Calculated properties

Crystal; Space group; Theory; States at the Fermi level [per eV per atom]
NiPSe4; C2/m; r2SCAN+rVV10; 0.46
intermetallic ScMn4Ga8; #139; r2SCAN; 0.46